Computed values

[DFT-PBEsol] TaNb2 in C2/m, monoclinic, +1% uniaxial deformation along [100] (remark: doubtful: it relaxed to a cell whose proportions differ from the given one's by over 8%): density of states N(E) averaged over approximately EF ± 0.2 eV = 1.420 states/eV per atom, average Fermi velocity = 4.689 10⁵ m/s, E(ε) − E(0) = 0.773 meV per atom, uniaxial stress (tension positive) = 1.241 GPa
[DFT-PBEsol] CuAuZnPbSe4 in I-4: density of states N(E) averaged over approximately EF ± 0.2 eV = 0.388 states/eV per atom
[r2SCAN+SOC] TiZrPbSe6 in R3: density of states N(E) averaged over approximately EF ± 0.2 eV = 0.602 states/eV per atom
[BEEF-vdW] MoTaC2 in R3m, rhombohedral: density of states N(E) averaged over approximately EF ± 0.2 eV = 0.394 states/eV per atom, average Fermi velocity = 4.882 10⁵ m/s
[hybrid DFT (HSE06)] W3N2 in R-3c, rhombohedral: density of states N(E) averaged over approximately EF ± 0.2 eV = 0.344 states/eV per atom
[rev-vdW-DF2] AgCu3Nb6 in Amm2, orthorhombic: density of states N(E) averaged over approximately EF ± 0.2 eV = 0.625 states/eV per atom
[DFT (LDA)] NiVP2 in P63/mmc: density of states N(E) averaged over approximately EF ± 0.2 eV = 0.514 states/eV per atom
[BLYP] Mn2SiMoC4 in P3m1: density of states N(E) averaged over approximately EF ± 0.2 eV = 0.584 states/eV per atom, spin polarization ratio near the Fermi energy = -9.93 %, maximum local spin moment = 2.252 Bohr magnetons
[WC] PtTa7 in I4/mmm, tetragonal: density of states N(E) averaged over approximately EF ± 0.2 eV = 0.704 states/eV per atom
[SG4] NbAuLi in Cmme, at 3 GPa: density of states N(E) averaged over approximately EF ± 0.2 eV = 0.477 states/eV per atom
[DFT-PBEsol] V2NbC2 in R-3m, rhombohedral: density of states N(E) averaged over approximately EF ± 0.2 eV = 0.517 states/eV per atom, G_VRH = 138.0 GPa, VRH-averaged elastic modulus E = 348.9 GPa, C11 = 482.1 GPa, C12 = 113.1 GPa, C13 = 148.7 GPa
[hybrid DFT (HSE06)] Y3LaSb2Se2 in Pm, monoclinic, -1.5% isotropic strain within the (100) plane: density of states N(E) averaged over approximately EF ± 0.2 eV = 0.323 states/eV per atom, E(ε) − E(0) = 4.121 meV per atom, mean in-plane normal stress in the tension-positive convention = -1.599 GPa